Simulation summary

We ran r2SCAN on r2SCAN+rVV10 geometries on a Ru atom (in C8H10O2Ru; bonded to 6 C, and to 2 W of the surface) of reacted tricarbonyl(2,3-dimethylbutadiene)ruthenium (split into C8H10O2Ru (on W) and CO (on W)) on pristine tungsten (110) substrate (surface concentration Γ = 0.88 nm⁻²) (remark: other products may be lower) and found that its Q_Bader of Ru (ground state) is 0.34 e, its Bader charge of Ru with the core hole (hole charge included) is -0.02 e and its increase in the adsorbate's Bader electron population with the core hole (an overestimate of the charge transfer) is 0.99.

We ran r2SCAN on r2SCAN+rVV10 geometries on a surface Ru atom (bonded to H, 6 Al and 4 Ru; level with the adsorbate-free surface's top heavy atom; one of 2 alike) beside reacted SiH4 (split into SiH2 (on Ru) and 2 × H (on Ru)) on bare RuAl(110) (coverage 1.00 per nm²) (remark: other products may be lower) and found that its Q_Bader of Ru (ground state) is -1.64 e and its Bader charge of Ru with the core hole (hole charge included) is -1.50 e.

When a surface Ru atom (bonded to H and 9 Ru; level with the adsorbate-free surface's top heavy atom; one of 3 alike) beside the adsorbed product of the step N2H4 → NHNH2* + H* (N2H4 dissociates at a bond to H) on pristine ruthenium (0001) substrate (surface concentration Γ = 0.99 nm⁻²) is calculated with r2SCAN on r2SCAN+rVV10 geometries (remark: the product may have lower forms), the Q_Bader of Ru (ground state) is 0.01 e, the Bader charge of Ru with the core hole (hole charge included) is -0.27 e and the spread of initial-state Ru 3d5/2 binding-energy shifts over like sites (maximum minus minimum) is 0.07 eV.

We ran rev-vdW-DF2 on one Ru atom on free-standing monolayer 1H-NbS2 with one S vacancy in the upper face (where it lands from above) and found that its electrons lost by Ru according to Bader charge analysis is -0.05 e, its m_Hirshfeld(Ru) is 0.15 μB, its total magnetization is 0.37 μB, its nearest-neighbour Ru–S distance is 2.28 angstrom and its nearest-neighbour Ru–Nb distance is 2.41 angstrom.

We ran r2SCAN on r2SCAN+rVV10 geometries on a Ru atom (bonded to 7 C) of gaseous tricarbonyl(2,3-dimethylbutadiene)ruthenium (Ru(dmbd)(CO)3) (molecule in vacuo) and found that its Q_Bader of Ru (ground state) is 0.74 e and its Bader charge of Ru with the core hole (hole charge included) is 0.37 e.

We ran r2SCAN on r2SCAN+rVV10 geometries on a Ru atom (bonded to 4 O, and to 2 O of the surface) of intact adsorbed RuO4 on HfO2(-111) (monoclinic, hydroxylated, 2.3 terminal OH nm⁻² + 2.3 bridging OH nm⁻²) (surface concentration Γ = 0.76 nm⁻²) and found that its Q_Bader of Ru (ground state) is 2.25 e.

When an added Ru atom in a-Hf2Si2O5N2 (in charge state 0, mean value across supercells) is calculated with r2SCAN (remark: a learned potential made the glass), the Q_Bader(Ru) at the initial minimum of the migration path is 0.24 e, the total spin moment at the initial state (IS) of the hop is 0 μB, the dNN(Ru) in the initial state of migration is 2.09 angstrom and the strain energy of the glass in the initial state of migration is 1.92 eV.

When an extra Ru atom in amorphous WSi2 (relaxed from the largest voids, mean over sites) is calculated with r2SCAN (remark: a learned potential made the glass), the Ru Bader charge in the transition state for the lowest-barrier migration hop is -0.92 e, the V_Bader(Ru) at the lowest-barrier saddle point is 17.7 Å^3, the local magnetic moment of Ru at the transition state of the lowest-barrier jump is 0.0 μB and the closest-atom distance from Ru at the transition state of the lowest-barrier diffusion hop is 2.31 angstrom.

When a Ru substitutional on N (Ru_N) in V2N (P-31m, trigonal) (lowest-energy inequivalent site) is calculated with r2SCAN, the QTAIM atomic charge q(Ru) is -1.57 e, the Ru magnetic moment is 0.0 μB, the V_rel is 13.8 Å^3 and the shortest Ru-V interatomic distance is 2.16 angstrom.